La2CuAl in Pmm2
functional: r2SCAN meta-GGA
electronic density of states near the Fermi level (within about 0.2 eV): 0.708 states/eV per atom
⟨vF⟩: 3.048 10⁵ m/s
Drude ħω_p (rms average over x, y and z): 3.103 eV
ρ × λ (directional average): 20.04 10⁻¹⁶ Ω m²